1. Sr2HfO4 in Pbam: DFT-r2SCAN elastic tensor component C11 220 GPa, elastic tensor component C12 94.4 GPa, elastic tensor component C13 57.3 GPa, elastic tensor component C22 167 GPa, elastic tensor component C23 78.7 GPa, elastic tensor component C33 256 GPa
2. KVO2(SeO4)·H2O in P2_1/c: DFT-r2SCAN elastic tensor component C11 71.1 GPa, elastic tensor component C12 27.9 GPa, elastic tensor component C13 23.5 GPa, elastic tensor component C22 68.6 GPa, elastic tensor component C23 17.6 GPa, elastic tensor component C33 75.1 GPa